Computed values

Compound; Space group; System; Functional; Result
Ag2 Ge1 Hg1 Se1 Te3; Aem2; 42% unlike-species pairs, Cm ordering; PET-OMat-S (machine-learned potential); "shear modulus (Hill average) 12.93 GPa; Young's modulus (Hill average) 34.90 GPa; highest zone-centre vibration of the computed cell 226.2 cm⁻¹; energy relative to the Cm order with 50% unlike pairs 0.585 meV/atom; Poisson's ratio (Hill average) 0.349; longitudinal speed of sound in a polycrystal 3.001 km/s"
Cs2 F4 Ni1; I4/mmm; -; GGA-PBEsol; "shear modulus (Hill average) 16.35 GPa; Young's modulus (Hill average) 42.49 GPa; highest zone-centre vibration of the computed cell 404.6 cm⁻¹; largest spin moment on one atom 1.566 μB; Poisson's ratio (Hill average) 0.299; longitudinal speed of sound in a polycrystal 3.287 km/s"
Al1 In4 P2 Sb3; Imm2; with the lattice vectors of In4AlAs2Sb3; GGA-PBEsol; "shear modulus (Hill average) 24.51 GPa; Young's modulus (Hill average) 61.75 GPa; Poisson's ratio (Hill average) 0.260; longitudinal speed of sound in a polycrystal 3.918 km/s; transverse speed of sound in a polycrystal 2.231 km/s; elastic Debye temperature 235.5 K"
Be1 N2 O1 Zn3; P4/mmm; -; MACE-MPA-0 (machine-learned potential); "shear modulus (Hill average) 39.39 GPa; Young's modulus (Hill average) 108.6 GPa; elastic constant C11 265.8 GPa; elastic constant C12 69.49 GPa; elastic constant C13 106.0 GPa; elastic constant C33 239.6 GPa"
Nb1 Os3; Pm-3m; -; PET-OMat-S (machine-learned potential); "shear modulus (Hill average) 153.6 GPa; Young's modulus (Hill average) 393.3 GPa; elastic constant C11 444.2 GPa; elastic constant C12 225.6 GPa; elastic constant C44 192.9 GPa; Poisson's ratio (Hill average) 0.280"
Ba1 F2 Li2 S2 Sr1; P4mm; -; SevenNet-0 (machine-learned potential); "shear modulus (Hill average) 25.82 GPa; Young's modulus (Hill average) 66.19 GPa; elastic constant C11 92.24 GPa; elastic constant C12 26.46 GPa; elastic constant C13 37.24 GPa; elastic constant C33 69.86 GPa"
Ag2 In3 Y2; C2/m; -; PET-OMat-S (machine-learned potential); "shear modulus (Hill average) 25.51 GPa; Young's modulus (Hill average) 67.75 GPa; Poisson's ratio (Hill average) 0.328; longitudinal speed of sound in a polycrystal 3.694 km/s; transverse speed of sound in a polycrystal 1.869 km/s; elastic Debye temperature 216.3 K"
Cd3 Mg1 S3 Se1; Amm2; -; MACE-MPA-0+D3(BJ) (machine-learned potential); "shear modulus (Hill average) 12.65 GPa; Young's modulus (Hill average) 35.17 GPa; Poisson's ratio (Hill average) 0.390; longitudinal speed of sound in a polycrystal 4.007 km/s; transverse speed of sound in a polycrystal 1.699 km/s; elastic Debye temperature 194.5 K"